Calculated properties

| compound | symmetry | method | longitudinal wave speed cL in a polycrystal [km s⁻¹] | transverse wave speed cT in a polycrystalline solid [km s⁻¹] | elastic Debye temperature θD [K] |
|---|---|---|---|---|---|
| CdRhRuSn | F4̄3m | PET-OMat-S (machine-learned potential) | 4.756 | 2.473 | 321.9 |
| AsGeV₆ | Pm3̄ | PET-OMat-S (machine-learned potential) | 6.061 | 3.183 | 446.3 |